DFT results

When Cr_Fe in FeCo2S4 in I41/amd (on 1 of 4 sublattice sites) is calculated with r2SCAN, the cell length a is 6.577 Å, the unit-cell edge length c is 9.301 Å, the ⟨dNN⟩ (dopant site, 4-fold coordination) is 2.155 Å and the change in cell volume per atom is 1.022 %.
When C substituting for S (site 1 of 3) in Cu2HgSiS4 in Pmn21 (1 in 16) is calculated with r2SCAN, the cell length a is 7.415 Å, the b is 6.454 Å, the unit-cell edge length c is 6.288 Å, the ⟨dNN⟩ (dopant site, 4-fold coordination) is 1.952 Å and the change in cell volume per atom is -2.112 %.
We ran HSE06+D3 on Hf2S3Se in P21/m and found that its cell length a is 6.312 Å, its b is 3.645 Å, its unit-cell edge length c is 12.27 Å, its density is 6.261 g/cm3, its mean nearest-neighbour (NN) spacing is 2.551 Å and its cell angle beta (conventional cell) is 90.49 degrees.
We ran HSE06 on Mg3Pb12TeS11Se3 in Cm and found that its cell length a is 7.235 Å, its b is 12.52 Å and its unit-cell edge length c is 17.44 Å.